Computed values

Compound	Symmetry	Theory	Result
cubic Pt1 Sr2	#225	r2SCAN meta-GGA	ε2^inter(0.5 eV) 40; ε2^inter(0.75 eV) 28; ε2^inter(1 eV) 24; ε2^inter(1.25 eV) 24; ε2^inter(1.5 eV) 25; ε2^inter(2 eV) 13
tetragonal Ru5 Ti1 V4	#123	r2SCAN meta-GGA	ε2^inter(0.5 eV) 98; ε2^inter(0.75 eV) 46; ε2^inter(1 eV) 29; ε2^inter(1.25 eV) 26; ε2^inter(1.5 eV) 29; ε2^inter(2 eV) 34
rhombohedral Pt1 Rh2 Y1	#166	r2SCAN meta-GGA	ε2^inter(3 eV) 16; ε2^inter(5 eV) 6.9
CaPd6Sb	P4/mmm	r2SCAN meta-GGA	ε2^inter(3 eV) 12; ε2^inter(5 eV) 6.7
orthorhombic Ni1 Ru1 Y2	#38	r2SCAN meta-GGA	ε2^inter(3 eV) 15; ε2^inter(5 eV) 6.7
rhombohedral Al2 Cu1 Y1	#166	r2SCAN meta-GGA	ε2^inter(3 eV) 16; ε2^inter(5 eV) 7.9
orthorhombic Ba1 Ge3 Pd2	#63	r2SCAN meta-GGA	ε2^inter(0.5 eV) 66; ε2^inter(0.75 eV) 58; ε2^inter(1 eV) 42; ε2^inter(1.25 eV) 28; ε2^inter(1.5 eV) 21; ε2^inter(2 eV) 13
monoclinic Ge1 La2 Si2	#12	r2SCAN meta-GGA	ε2^inter(0.5 eV) 77; ε2^inter(0.75 eV) 54; ε2^inter(1 eV) 39; ε2^inter(1.25 eV) 29; ε2^inter(1.5 eV) 24; ε2^inter(2 eV) 17
tetragonal Ag3 Al1 Pd4	#139	r2SCAN meta-GGA	ε2^inter(3 eV) 9.0; ε2^inter(5 eV) 4.5
hexagonal Al2 Fe1 Nb6	#189	r2SCAN meta-GGA	ε2^inter(0.5 eV) 66; ε2^inter(0.75 eV) 53; ε2^inter(1 eV) 38; ε2^inter(1.25 eV) 35; ε2^inter(1.5 eV) 33; ε2^inter(2 eV) 26
LiCu2O3	Pmmn	r2SCAN meta-GGA	ε2^inter(3 eV) 9.6; ε2^inter(5 eV) 1.6
tetragonal Ga4 Ta1 Zn2	#139	r2SCAN meta-GGA	ε2^inter(0.5 eV) 35; ε2^inter(0.75 eV) 35; ε2^inter(1 eV) 43; ε2^inter(1.25 eV) 21; ε2^inter(1.5 eV) 13; ε2^inter(2 eV) 10
orthorhombic Co1 Fe1	#74	r2SCAN meta-GGA	ε2^inter(3 eV) 19; ε2^inter(5 eV) 5.0
tetragonal Ga3 Ge1 La2 Rh4	#115	r2SCAN meta-GGA	ε2^inter(0.5 eV) 49; ε2^inter(0.75 eV) 50; ε2^inter(1 eV) 46; ε2^inter(1.25 eV) 35; ε2^inter(1.5 eV) 20; ε2^inter(2 eV) 19
BaSrAg10	Pmmm	r2SCAN meta-GGA	ε2^inter(3 eV) 2.1; ε2^inter(5 eV) 4.5
Hf2RuRh	Fm-3m	r2SCAN meta-GGA	ε2^inter(0.5 eV) 67; ε2^inter(0.75 eV) 29; ε2^inter(1 eV) 15; ε2^inter(1.25 eV) 15; ε2^inter(1.5 eV) 14; ε2^inter(2 eV) 12
tetragonal Y1 Zn4	#139	r2SCAN meta-GGA	ε2^inter(3 eV) 11; ε2^inter(5 eV) 7.8
orthorhombic Mg1 Rh6 Zr5	#71	r2SCAN meta-GGA	ε2^inter(0.5 eV) 89; ε2^inter(0.75 eV) 41; ε2^inter(1 eV) 23; ε2^inter(1.25 eV) 20; ε2^inter(1.5 eV) 17; ε2^inter(2 eV) 11
tetragonal Al2 La3	#127	r2SCAN meta-GGA	ε2^inter(3 eV) 6.5; ε2^inter(5 eV) 5.8
RhPd2Zn5	I4/mmm	r2SCAN meta-GGA	ε2^inter(3 eV) 9.4; ε2^inter(5 eV) 7.3
Zr3Ru4Al	R-3m	r2SCAN meta-GGA	ε2^inter(3 eV) 23; ε2^inter(5 eV) 15
orthorhombic Cu8 Sr3 Zn3	#71	r2SCAN meta-GGA	ε2^inter(0.5 eV) 99; ε2^inter(0.75 eV) 50; ε2^inter(1 eV) 34; ε2^inter(1.25 eV) 24; ε2^inter(1.5 eV) 16; ε2^inter(2 eV) 9.3
orthorhombic Mg3 Ti2 Zr2	#65	r2SCAN meta-GGA	ε2^inter(0.5 eV) 58; ε2^inter(0.75 eV) 53; ε2^inter(1 eV) 49; ε2^inter(1.25 eV) 47; ε2^inter(1.5 eV) 43; ε2^inter(2 eV) 33
Sc8SiSe4S3	R-3m	r2SCAN meta-GGA	ε2^inter(3 eV) 4.4; ε2^inter(5 eV) 8.1
tetragonal Al5 Cr1 Sc1	#123	r2SCAN meta-GGA	ε2^inter(0.5 eV) 11; ε2^inter(0.75 eV) 20; ε2^inter(1 eV) 30; ε2^inter(1.25 eV) 42; ε2^inter(1.5 eV) 52; ε2^inter(2 eV) 25
PdPt3B2	Pm	r2SCAN meta-GGA	ε2^inter(3 eV) 12; ε2^inter(5 eV) 12
Pd3RhTe2	Ibam	r2SCAN meta-GGA	ε2^inter(3 eV) 11; ε2^inter(5 eV) 5.6
Zr2Mo	Fd-3m	r2SCAN meta-GGA	ε2^inter(0.5 eV) 100; ε2^inter(0.75 eV) 61; ε2^inter(1 eV) 54; ε2^inter(1.25 eV) 55; ε2^inter(1.5 eV) 49; ε2^inter(2 eV) 31
Sr2AgGa3Sn4	P-4m2	r2SCAN meta-GGA	ε2^inter(3 eV) 18; ε2^inter(5 eV) 4.7
tetragonal Ag1 Sc5	#123	r2SCAN meta-GGA	ε2^inter(0.5 eV) 39; ε2^inter(0.75 eV) 29; ε2^inter(1 eV) 28; ε2^inter(1.25 eV) 24; ε2^inter(1.5 eV) 19; ε2^inter(2 eV) 13
tetragonal In1 Pt3 Si4 Y2	#115	r2SCAN meta-GGA	ε2^inter(0.5 eV) 51; ε2^inter(0.75 eV) 25; ε2^inter(1 eV) 20; ε2^inter(1.25 eV) 15; ε2^inter(1.5 eV) 14; ε2^inter(2 eV) 15
tetragonal Au3 Ga1 In4 Sr2	#115	r2SCAN meta-GGA	ε2^inter(0.5 eV) 68; ε2^inter(0.75 eV) 31; ε2^inter(1 eV) 27; ε2^inter(1.25 eV) 27; ε2^inter(1.5 eV) 26; ε2^inter(2 eV) 14